First-principles data

- orthorhombic SrCaMgAsSb (Cmc2_1), (100) surface plane, 6.7 Å thin film: r2SCAN electron affinity 3.18 eV
- monoclinic Ca2PbSnO6 (P2_1/c), (010) surface plane, 5.8 Å thin film: r2SCAN electron affinity 4.27 eV
- cubic CoSeS (P2_13), (001) surface plane, 5.6 Å thin film: r2SCAN electron affinity 4.66 eV
- Ca2SF2, (11-20) slab, thickness: approx. 10 Å, indexing: ordered cell: WC electron affinity 1.45 eV
- trigonal GaAl2N3 (P31m), (10-10) surface plane, 9.4 Å thin film: PBEsol electron affinity 3.33 eV
- rhombohedral CsRbAuCl (R3m), (11-20) surface plane, 14.4 Å thin film: r2SCAN+D3(BJ) electron affinity 1.56 eV
- monoclinic Ca5MgS6 (C2/m), (010) surface plane, 11.8 Å thin film: r2SCAN+D4 electron affinity 1.74 eV
- hexagonal RbY2TlS4 (P-6m2), (11-20) surface plane, 4.0 Å thin film: r2SCAN electron affinity 2.29 eV
- monoclinic TlHfS2Cl (P2_1/m), (001) surface plane, 8.4 Å thin film: PBEsol electron affinity 4.70 eV
- tetragonal magnesium telluride (MgTe) (P4_2/mnm), (100) surface plane, 11.6 Å thin film: HSE06 electron affinity 3.26 eV
- monoclinic ScBi3Se6 (P2_1/m), (010) surface plane, 8.0 Å thin film: HISS+SOC electron affinity 4.64 eV
- orthorhombic Cs3H2F (Immm), (001) surface plane, 6.5 Å thin film: HSE06 electron affinity 0.80 eV
- monoclinic KO3I (P2_1/m), (100) surface plane, 8.3 Å thin film: PBEsol electron affinity 2.81 eV
- In2Ga3As2Sb3 (Imm2), (100) surface, 8.6 Å film: PBEsol electron affinity 4.16 eV
- trigonal CaZnO2 (P3_121), (10-10) surface plane, 15.7 Å thin film: PBEsol+D3(BJ) electron affinity 2.16 eV
- orthorhombic Pb3SeTe2 (Pmmn), (100) surface plane, 4.5 Å thin film: PBEsol electron affinity 3.59 eV
- Mg2MnCl6, point defect Mn_Mg^{0} in a sheet, 27-atom supercell: r2SCAN electron affinity 3.77 eV
- wurtzite cadmium monoxide, (11-20) surface plane, 9.1 Å thin film: r2SCAN electron affinity 5.19 eV
- monoclinic MgZn2Te3 (Cc), (010) surface plane, 19.8 Å thin film: LDA electron affinity 3.81 eV
- orthorhombic strontium tin oxide (SrSnO3) (Cmcm), (110) surface plane, 12.2 Å thin film: PBEsol electron affinity 3.08 eV
- tetragonal PbSnSe2 (P4/nmm), (100) surface plane, 8.7 Å thin film: r2SCAN (remark: doubtful: this method may have relaxed the cell to another structure than the given one) electron affinity 3.60 eV
- triclinic BaSr2CrF8 (P-1), (110) surface plane, 10.6 Å thin film: r2SCAN+rVV10 electron affinity 2.01 eV
- monoclinic NaLiZnO2 (C2/m), (100) surface plane, 5.3 Å thin film: HSE06 electron affinity 1.48 eV
- rhombohedral Na4HgP2 (R-3m), (11-20) surface plane, 7.5 Å thin film: HSE06@PBE electron affinity 2.82 eV